With PBEsol+DMFT, we obtain for SnB2TiSe6 (R-3) a largest lasting moment of a d shell in the paramagnet of 0.076 μB and a largest instantaneous moment of a d shell of 1.466 μB.